At the scalar-relativistic MP2 level, an isolated pair of neutral B and Co atoms (lowest electronic state found, spin-unrestricted) (remark: unlike r2SCAN's) shows a N↑ − N↓ at 1.4 Å separation of 0.00.
According to r2SCAN+rVV10, one Ar atom in amorphous Al2SiO5 network (solute at rest in its lowest-energy site in one amorphous cell, centred 2.91 Å from the nearest atom of the solute-free host, minimum solute–host separation r(Ar–O) = 3.00 Å) (remark: a learned potential made the glass; bonds of the glass change) has a QTAIM charge of Ar of -0.01 e, a maximum atomic displacement of the glass of 0.46 angstrom and a glass deformation energy E_def of 0.04 eV.